Simulation summary

Q: What does rev-vdW-DF2 give for O substituting for S in an isolated 2H-MoS<sub>2</sub> monolayer biaxially stretched by 4% (remark: a lower bound, as the guest's own compounds aren't counted; not checked against measurements)?
A: The E^f(q = 0) at the Mo-rich limit, O chemical potential set by gaseous O<sub>2</sub> is -2.16 eV and the E^f(q = 0) at the S-rich limit, O chemical potential set by gaseous O<sub>2</sub> is -0.89 eV.

Q: What does r²SCAN+rVV10 give for Ag on W's site in free-standing monolayer 2H-WS2 (remark: a lower bound, as the guest's own compounds aren't counted; not checked against measurements)?
A: The formation energy of the neutral defect under W-rich conditions, with μ_Ag referenced to fcc Ag is 6.57 eV and the formation energy of the neutral defect under S-rich conditions, with μ_Ag referenced to fcc Ag is 4.02 eV.

Task: estimate the DFT-HSE06 result for single Mo vacancy in a freestanding MoSi<sub>2</sub>N<sub>4</sub> monolayer (remark: not checked against measurements).
Answer: defect formation energy in the neutral charge state, with the Mo chemical potential set by bcc Mo 9.01 eV

Task: estimate the rev-vdW-DF2 result for substitutional SH on the Te site in a freestanding 2H-MoTe<sub>2</sub> monolayer (remark: a lower bound, as the guest's own compounds aren't counted; not checked against measurements).
Answer: formation energy when neutral (Mo-rich, with S from α-S and H from H2 gas) -0.40 eV and formation energy when neutral (Te-rich, with S from α-S and H from H2 gas) -0.14 eV

Q: What does r²SCAN+rVV10 give for substitutional NO on the Se site in a freestanding 2H-WSe<sub>2</sub> monolayer (remark: a lower bound, as the guest's own compounds aren't counted; not checked against measurements)?
A: The E<sub>f</sub> (q = 0), W-rich, μ_N from N<sub>2</sub> gas and μ_O from O<sub>2</sub> gas is 0.06 eV and the E<sub>f</sub> (q = 0), Se-rich, μ_N from N<sub>2</sub> gas and μ_O from O<sub>2</sub> gas is 0.87 eV.

Task: estimate the rev-vdW-DF2 result for B on Se's site in free-standing monolayer 2H-MoSe2 (remark: not checked against measurements).
Answer: formation energy when neutral (from α-B and solid Se) 3.32 eV

Task: estimate the r²SCAN+rVV10 result for adsorbed Al atom (Al_ad) on free-standing monolayer 1T-ZrSe<sub>2</sub> (remark: depends on the cell's size; not checked against measurements).
Answer: E<sub>f</sub>(q = 0), μ_Al = μ(fcc Al) 1.10 eV

Q: What does r²SCAN+rVV10 give for adsorbed Sb atom (Sb_ad) on free-standing monolayer 1T-HfS<sub>2</sub> (remark: not checked against measurements)?
A: The formation energy in the neutral charge state (μ_Sb from bulk Sb) is 2.27 eV.

Task: estimate the r²SCAN+rVV10 result for the C_B–H_ad complex in free-standing monolayer h-BN (remark: not checked against measurements).
Answer: formation energy when neutral (from graphite, H2 gas and α-B) 3.22 eV

Task: estimate the DFT-HSE06 result for Os_Pt in free-standing monolayer 1T-PtSe<sub>2</sub> (remark: a hybrid suits the metal reservoir poorly; not checked against measurements).
Answer: formation energy when neutral (from hcp Os and fcc Pt) 1.88 eV

Q: What does rev-vdW-DF2 give for Mg_Sn in free-standing monolayer 1T-SnS<sub>2</sub> (remark: not checked against measurements)?
A: The formation energy when neutral (from hcp Mg and α-Sn) is -0.22 eV.

Task: estimate the r²SCAN+rVV10 result for N on Se's site in free-standing monolayer InSe (remark: a lower bound, as the guest's own compounds aren't counted; not checked against measurements).
Answer: E^f(q = 0) at the In-rich limit, N chemical potential set by gaseous N<sub>2</sub> 1.67 eV and E^f(q = 0) at the Se-rich limit, N chemical potential set by gaseous N<sub>2</sub> 2.86 eV

Task: estimate the DFT-HSE06 result for F on P's site in free-standing monolayer phosphorene (remark: not checked against measurements).
Answer: formation energy when neutral (from F2 gas and black P) -1.53 eV and formation energy when neutral (with P from the monolayer itself and the rest from the elements) -1.52 eV

Task: estimate the rev-vdW-DF2 result for C on As's site in free-standing monolayer arsenene (buckled honeycomb) (remark: not checked against measurements).
Answer: formation energy when neutral (from graphite and solid As) 2.93 eV and formation energy when neutral (with As from the monolayer itself and the rest from the elements) 3.05 eV

Q: What does r²SCAN+rVV10 give for an interstitial S atom located within the sheet of suspended monolayer TiS<sub>3</sub> (remark: the same atoms are lower as another defect; not checked against measurements)?
A: The formation energy of the neutral defect relative to α-S is 2.43 eV, the E<sub>form</sub> of the neutral defect, Ti-rich is 3.92 eV and the E<sub>form</sub> of the neutral defect, S-rich is 2.43 eV.

Q: What does rev-vdW-DF2 give for carbon occupying one chlorine site in a single layer of β-ZrNCl in vacuum (remark: not checked against measurements)?
A: The formation energy when neutral (from graphite and Cl2 gas) is 6.66 eV.